Computed values

compound & space group & method & remark & SrPdAuAsSb–SrPdAuAsBi mixing energy (P4/nmm endmembers as reference) [meV per atom] \\
\hline
Sr$_2$Pd$_2$Au$_2$As$_2$BiSb & Imma, orthorhombic & r²SCAN+SOC & doubtful: it includes the strain energy of another functional's geometry & -5.559 \\